When thermal (plasma-free) ALD of Rh on Rh(100), Rh(acac)(CO)₂ + H₂O chemistry (doses: 10 Pa for 2 s then 100 Pa for 10 s, with 5 s purges, acac: acetylacetonate) is calculated with a mean-field microkinetic model on r2SCAN+rVV10//rev-vdW-DF2 (worse than guessing on published processes) (remark: this model missed its lab check; the model has no sink for the precursor's carbon, so any that stays limits growth; no sign that the precursor is stable; saturation is unsure, as dense layers rebuild the surface), the ALD window upper limit (scan range 50–400 °C) is 400 °C.
When thermal ALD of Ir on Ir(100) from Ir(CH2CHCHCH2)Cp, then H2 (doses: 10 Pa for 2 s then 100 Pa for 10 s, with 5 s purges) is calculated with a mean-field microkinetic model on optB88-vdW//rev-vdW-DF2 (worse than guessing on published processes) (remark: this model missed its lab check; the model has no sink for the precursor's carbon, so any that stays limits growth; no sign that the precursor is stable), the ALD window upper limit (scan range 50–400 °C) is 400 °C.